Computed values

We ran phonons at Γ and the response to a field (r²SCAN) on Ba$_{2}$SiAs$_{4}$ (space group I-42d) (temperature: 300, bands: hse06, carriers: electrons, doping: 19) and found that its zero-frequency dielectric constant ε(0) given to AMSET is 18.1 and its ħω_po is 15 meV.